Al2Ge5O13 (space group C2/c, No. 15), gap: G0W0, wavelength: 589, thickness: 500 / G0W0@r²SCAN / theoretical band gap by G0W0 to which the spectrum is moved: 5.75 eV